Simulation summary

Hf2Zr2Co2In5 (#10), neutral cobalt on the zirconium site, supercell of 33 atoms by GGA-PBEsol -> density of states within about 0.4 eV of the Fermi energy 0.610 states/eV per atom, spin polarisation in the vicinity of the Fermi level -6.54 %, total magnetization of the cell 1.503 μ_B, maximum local spin moment 1.403 μ_B